Q: What does DFT-PBEsol give for GeSn5N8 (F-43m)?
A: The electron effective mass m* is 0.10 mₑ.

Q: What does DFT-HSE06 give for Ag1 Cu1 K2 Te2 (P6̄m2)?
A: The electron effective mass m* is 0.14 mₑ.

Q: What does DFT-PBEsol give for Rb2Pt3S4 (Fmmm) (-2% biaxial strain in the (001) plane)?
A: The longest Rb–neighbour distance in the first coordination sphere is 4.574 Å and the lattice strain Δd/d0 of the (001) planes is 2.209 %.

Q: What does PET-MAD-S 1.6 (machine-learned potential) give for ordered PdTe₀.₅Se₀.₅S (P1) (P1-type order, 44% pairs of dissimilar atoms)?
A: The GH is 19.60 GPa, the Young's modulus E in the Hill approximation is 49.33 GPa, the max. Γ phonon freq. (computed cell) is 380.7 cm-1, the total-energy difference E − E(ordered P21) is -5.061 meV atom⁻¹, the Voigt-Reuss-Hill Poisson ratio ν_VRH is 0.259 and the longitudinal sound velocity vl (polycrystalline) is 3.217 km s⁻¹.